Calculations on SnGe2Se3 [P4/mmm] with r2SCAN meta-GGA yield a lattice constant a of 4.079 Å, a lattice constant c of 17.29 Å, a density of 5.782 g/cm³ and a mean distance to the nearest neighbour of 2.820 Å.
Calculations on ordered In₀.₅Ga₀.₅Sb [P3m1] with RPBE+D3 yield a volume of 32.8 Å³/atom.
Calculations on Hf1 Se8 Sn3 [Pm3̄m] with PW91 yield a density of states within about 0.4 eV of the Fermi level of 0.740 states/eV per atom.
With DFT-LDA, we obtain for ordered Nb₀.₅Ta₀.₅TiGe₂ [Pmmm] (at p = 16 GPa) a density of states within about 0.2 eV of the Fermi level of 0.522 states/eV per atom.
Calculations on La2 O6 Sc1 Ti1 [P4/mmm] with DFT (PBEsol) yield a density of states within about 0.2 eV of the Fermi level of 0.486 states/eV per atom.
Calculations on Al1 Bi2 O6 Sc1 [P4/mmm] with DFT (PBE) (remark: doubtful) yield a hole mass (harmonic mean over directions) of 1.410 m_e.
Calculations on a two-dimensional crystal of Sb2 Se3 with PBE+SOC yield a calculated band gap of 0.42 eV.
Calculations on 21R-SiC (-1% (0001) biaxial strain) with DFT (PBEsol) yield a calculated band gap of 1.68 eV. Experimentally, unstrained SiC (21R, R3m) has a band gap of 2.86 eV (exciton energy gap, at 4.2 or 6 K).
Calculations on ordered Hf₀.₇₅Zr₀.₂₅O₂ [P4̄m2] (+2.4% (001) biaxial strain) with GW (G0W0@PBE) yield a calculated band gap of 5.46 eV.
With DFT-LDA, we obtain for C1 Pb2 [Imma] a volume of 22.7 Å³/atom.
With PBEsol0, we obtain for Cl1 Lu1 O1 [P4/nmm] a calculated band gap of 7.28 eV.
Calculations on Cu1 Ga1 Li6 [P6̄m2] with r2SCAN meta-GGA yield a formation energy of -0.08 eV/atom.
Calculations on Au2 Cu1 Pd3 Sn2 [Pmm2] with MACE-MPA-0 (machine-learned potential) yield a lowest optical phonon at the zone centre (negative if imaginary) of 45.42 cm⁻¹.
Calculations on ordered HfW₀.₅Mo₀.₅N₂ [C2/m] (ε = +2.4% along [010], all other strain components zero) with r2SCAN meta-GGA yield a mean distance to the nearest neighbour of 2.232 Å, a shortest distance from N to its first shell of neighbours of 2.220 Å and a longest distance from N to its first shell of neighbours of 2.272 Å.
Calculations on AlSiGeNbO8 [I-4m2] with DFT (PBEsol) yield a volume of 10.1 Å³/atom.
With DFT (PBE), we obtain for Ge3 Si3 V1 W2 [Cm] (-4.5% (001) biaxial strain) a density of states within about 0.2 eV of the Fermi level of 0.296 states/eV per atom.
Calculations on Al1 As4 Ga6 N3 [R3m] (+2% (0001) biaxial strain) with DFT (PBEsol) yield a strain normal to the (0001) plane of -1.036 %.
With r2SCAN+D3(BJ), we obtain for H2 In1 K1 O2 [C2] a calculated smallest direct gap of 0.478 eV.
Calculations on Ag2ClF [P4/mmm] with PET-MAD-S 1.6 (machine-learned potential) yield an elastic constant C11 of 57.71 GPa, an elastic constant C12 of 56.50 GPa, an elastic constant C13 of 44.13 GPa, an elastic constant C33 of 109.4 GPa and an elastic constant C44 of -1.52 GPa.
Calculations on a sheet of WMoSe4 with DFT (PBE) yield an electron affinity of 3.77 eV.
With DFT (PBEsol), we obtain for B1 Ga1 P2 [Ima2] a bulk modulus of 113 GPa.
Calculations on Al1 C2 Nb1 [P6₃mc] with r2SCAN meta-GGA yield a hole mass (harmonic mean over directions) of 0.561 m_e.
With r2SCAN+rVV10, we obtain for trigonal Se [P3₂21] (ε = -2.25% along [112̄0], all other strain components zero) a calculated band gap of 1.01 eV. In experiments on unstrained Se (P3121), the band gap is 1.8 eV (0 K).
With LAK, we obtain for cubic CaTiO₃ (at p = 6 GPa) (remark: doubtful) a hole mass (harmonic mean over directions) of 1.154 m_e.